Calculated properties

When nickel monogermanide (space group Pnma) (MnP-type cell with c > a > b, [100] shear loading on (010), otherwise stress-free) is calculated with DFT-r2SCAN, the distance between the Ni-Ge neighbours that the load stretches most (at 17.5% shear strain) is 2.753 Å, the distance between the Ni-Ge neighbours that the load stretches most (at 18.6% shear strain) is 2.793 Å and the distance between the Ni-Ge neighbours that the load stretches most (at 21% shear strain) is 2.884 Å.